With HSE06, we obtain for a neutral silicon vacancy (V_Si) (next to 1 Si and 3 Sn) in triclinic ordered Sn0.4375Ge0.3125Si0.25 (P1) (32-atom cell, from the pure elements) (remark: doubtful: it includes the strain energy of another functional's geometry) an E_form of 1.37 eV.
With r²SCAN, we obtain for a neutral zirconium vacancy (V_Zr) in tetragonal ZrTaSi (P4/nmm) (24-atom cell, from the pure elements) an E_form of 4.94 eV.
With MACE-MPA-0 (machine-learned potential), we obtain for a neutral arsenic vacancy (V_As) (next to 2 Al and 2 Ga) in monoclinic Ga5AlN4As2 (Cm) (36-atom cell, from the pure elements) an E_form of 0.86 eV.
With PBEsol, we obtain for a neutral B-on-Rh antisite in LaRh2B2N (I4/mmm) (30-atom cell, from the pure elements) an E_form of 3.23 eV.
With r²SCAN, we obtain for a neutral iron vacancy (V_Fe) in tetragonal Fe4CoPd2Ni (P4/mmm) (32-atom cell, from the pure elements) an E_form of 1.45 eV.
With r2SCAN+SOC, we obtain for a neutral sulfur vacancy (V_S) (site 6 of 9) in a sheet of W2Mo3S9Se (30-atom cell, from the pure elements) (remark: doubtful: it includes the strain energy of another functional's geometry) an E_form of 2.95 eV.
With TM, we obtain for a neutral hafnium self-interstitial (Hf_i) in rhombohedral HfRe3S4Te4 (R3m) (24-atom cell, from the pure elements) (remark: doubtful: it includes the strain energy of another functional's geometry) an E_form of 0.10 eV.
With optB86b-vdW, we obtain for a neutral In vacancy (site 1 of 2) in MgIn2HfO6 (R3) (40-atom cell, from the pure elements) (remark: doubtful: it includes the strain energy of another functional's geometry) an E_form of 8.10 eV.